First-principles data

## Ba(AsF6)F in P-1, at 300 K
r²SCAN results
median phonon group velocity (heat-carrying modes, minimum-κ direction): 0.99 km/s
κ-weighted median phonon lifetime for transport along the least conductive direction: 3.0 ps

## Sc3AsTe3 in P6_3/m, no. 176, at 300 kelvin
r2SCAN+rVV10 results
median phonon group velocity (heat-carrying modes, minimum-κ direction): 1.5 km/s
κ-weighted median phonon lifetime for transport along the least conductive direction: 28 ps

## CuSeO4 in C2/c, at 600 K
r²SCAN results
median phonon group velocity (heat-carrying modes, minimum-κ direction): 1.5 km/s
κ-weighted median phonon lifetime for transport along the least conductive direction: 6.3 ps

## TbBi2O4I in P4/mmm, no. 123, at 300 kelvin
r²SCAN results
median phonon group velocity (heat-carrying modes, minimum-κ direction): 1.5 km/s
κ-weighted median phonon lifetime for transport along the least conductive direction: 39 ps